Simulation summary

PtAl₂ [Fm-3m], Oᵢ defect, in 1 bar H₂O + 1 bar H₂, provided no compound precipitates / PBEsol on rescaled r²SCAN geometries (remark: not checked against measurements; the lowest interstitial has a host atom off its site, which may take a high barrier to reach; in the undisturbed crystal it would dissolve less, bind to vacancies more strongly and perhaps move faster; beyond the dilute limit, so only a formal value) / log₁₀ solubility of O (O/host atomic ratio) at 400 °C -1.9 / log₁₀ solubility of O (O/host atomic ratio) at 800 °C -1.2
TiC [Fm-3m], Oᵢ defect, O on the C site with the host atom pushed off it, p(O₂) = 1 bar, assuming no compound formation / PBEsol on rescaled r²SCAN geometries (remark: not checked against measurements; beyond the dilute limit, so only a formal value) / log₁₀ solubility of O (O/host atomic ratio) at 100 °C 13.2 / log₁₀ solubility of O (O/host atomic ratio) at 400 °C 5.5 / log₁₀ solubility of O (O/host atomic ratio) at 800 °C 2.1